First-principles data

compound & symmetry & system & method & remark & result \\
\hline
LiTi$_{13}$Al$_{26}$ & Pmmm & hydrogen in an interstitial position ($\mathrm{H_{i}}$) & r2SCAN & - & binding energy E$_{b}$ of one inserted H atom 0.96 eV; partial atomic volume of a single added H atom 0.1 Å3; net cell magnetic moment change ΔM for one added H atom -0.13 μB \\
Ru$_{2}$Al$_{3}$(001) slab & I4/mmm & sites: 2 & RPA, on RPBE's structures & - & hydrogen adsorption energy in the random phase approximation 0.00 eV; CO adsorption energy (RPA) -0.34 eV; adsorption energy difference (H minus CO) in the random phase approximation 0.33 eV \\
SnNb$_{7}$S$_{16}$ & Pmma & - & r²SCAN+rVV10 & - & shear elastic modulus 29 GPa; E 71 GPa \\
TaGaAs & P4/nmm & - & r2SCAN & - & ΔH$_{f}$ -0.39 eV/atom \\
CsIr$_{2}$Al$_{9}$ & P4/mbm & - & r2SCAN & - & ρ 4.79 g cm⁻³; energy relative to the most stable decomposition products 123 meV per atom; atomization energy per atom 4.32 eV/atom; density of states at the Fermi energy 0.37 per eV per atom \\
TlYSe$_{2}$ & Fd$\bar{3}$m & - & HSE06+D3 & - & net spin moment 0.00 Bohr magnetons per atom \\
Na16Li4H2(CH3)(CN2)8(NH2) & P1 & - & r²SCAN+rVV10 & - & atomic volume 11.9 Å³ per atom \\
SrCa$_{2}$Ni$_{3}$ & C2/m & - & r²SCAN+rVV10 & the magnetic order is undecided & net spin moment 0.07 Bohr magnetons per atom \\